Compound	Space group	Case	Method	Result
TiMnSb	P4/nmm	-	PBEsol+DMFT	largest lasting moment of a d shell in the paramagnet 0.317 μB; largest instantaneous moment of a d shell 1.964 μB; mass enhancement of the quasiparticles 1.374
D019 Fe3Sn	P63/mmc	-	PBEsol+DMFT	largest lasting moment of a d shell in the paramagnet 1.880 μB; largest instantaneous moment of a d shell 2.380 μB; mass enhancement of the quasiparticles 5.059
VWSi2C4	P3m1	-	PBEsol+DMFT	largest lasting moment of a d shell in the paramagnet 0.083 μB; largest instantaneous moment of a d shell 1.675 μB; mass enhancement of the quasiparticles 1.053
V2Al3	C2/m	-	PBEsol+DMFT	largest lasting moment of a d shell in the paramagnet 0.214 μB; largest instantaneous moment of a d shell 1.899 μB; mass enhancement of the quasiparticles 1.274
Ba2Cu2MnO2Se2	I4/mmm	-	PBEsol+DMFT	largest lasting moment of a d shell in the paramagnet 4.701 μB; largest instantaneous moment of a d shell 4.730 μB
ordered Zr0.5Ti0.5Fe2	F-43m	-	PBEsol+DMFT	largest lasting moment of a d shell in the paramagnet 0.944 μB; largest instantaneous moment of a d shell 2.039 μB; mass enhancement of the quasiparticles 2.142
VTiTaO6	P42nm	-	PBEsol+DMFT	largest lasting moment of a d shell in the paramagnet 1.937 μB; largest instantaneous moment of a d shell 2.160 μB
Mo2Si	I4/mcm	-	PBEsol+DMFT	largest lasting moment of a d shell in the paramagnet 0.083 μB; largest instantaneous moment of a d shell 1.764 μB; mass enhancement of the quasiparticles 1.118
La4NiPt3Si4	C2	at a pressure of 1.5 GPa	PBEsol+DMFT	largest lasting moment of a d shell in the paramagnet 0.068 μB; largest instantaneous moment of a d shell 1.000 μB; mass enhancement of the quasiparticles 1.035
Ti3IrRhIn3	P-6	-	PBEsol+DMFT	largest lasting moment of a d shell in the paramagnet 0.118 μB; largest instantaneous moment of a d shell 1.595 μB; mass enhancement of the quasiparticles 1.155
CdMn2TiO6	R3	-	PBEsol+DMFT	largest lasting moment of a d shell in the paramagnet 4.786 μB; largest instantaneous moment of a d shell 4.809 μB
Sc3CoIn2	P4/mmm	-1.2% isotropic strain within the (110) plane	PBEsol+DMFT	largest lasting moment of a d shell in the paramagnet 0.513 μB; largest instantaneous moment of a d shell 1.488 μB; mass enhancement of the quasiparticles 1.323
ordered ZrTa0.5Nb0.5Ge	Immm	-3% isotropic strain within the (001) plane	PBEsol+DMFT	largest lasting moment of a d shell in the paramagnet 0.000 μB; largest instantaneous moment of a d shell 1.688 μB; mass enhancement of the quasiparticles 1.024
Ti2PtNiGe2	R3m	-	PBEsol+DMFT	largest lasting moment of a d shell in the paramagnet 0.050 μB; largest instantaneous moment of a d shell 1.603 μB
MnCuGa	P63/mmc	+1.6% isotropic strain within the (11-20) plane	PBEsol+DMFT	largest lasting moment of a d shell in the paramagnet 3.358 μB; largest instantaneous moment of a d shell 3.542 μB
Co4Si	I4/m	under uniaxial strain of -0.5% in the [001] direction	PBEsol+DMFT	largest lasting moment of a d shell in the paramagnet 0.467 μB; largest instantaneous moment of a d shell 1.501 μB; mass enhancement of the quasiparticles 1.800
TaMoGe2Si2	Amm2	-	PBEsol+DMFT	largest lasting moment of a d shell in the paramagnet 0.064 μB; largest instantaneous moment of a d shell 1.728 μB; mass enhancement of the quasiparticles 1.046
TiHfCN	I-4m2	-	PBEsol+DMFT	largest lasting moment of a d shell in the paramagnet 0.072 μB; largest instantaneous moment of a d shell 1.482 μB; mass enhancement of the quasiparticles 1.106
ε-tetramanganese nitride	-	-	PBEsol+DMFT	largest lasting moment of a d shell in the paramagnet 3.862 μB; largest instantaneous moment of a d shell 3.954 μB
LuNbS4	I41/a	-	PBEsol+DMFT	largest lasting moment of a d shell in the paramagnet 0.048 μB; largest instantaneous moment of a d shell 1.640 μB
ordered Hf0.25Ti0.75P	Pm-3m	-	PBEsol+DMFT	largest lasting moment of a d shell in the paramagnet 0.168 μB; largest instantaneous moment of a d shell 1.608 μB; mass enhancement of the quasiparticles 1.180
Ba4CoCuO6	C2/m	-	PBEsol+DMFT	largest lasting moment of a d shell in the paramagnet 2.060 μB; largest instantaneous moment of a d shell 2.253 μB
SrCoSi6	P4/mmm	-	PBEsol+DMFT	largest lasting moment of a d shell in the paramagnet 0.044 μB; largest instantaneous moment of a d shell 1.323 μB; mass enhancement of the quasiparticles 1.053
zinc blende copper monoxide	-	under uniaxial strain of -1.2% in the [110] direction	PBEsol+DMFT	largest lasting moment of a d shell in the paramagnet 0.934 μB; largest instantaneous moment of a d shell 0.972 μB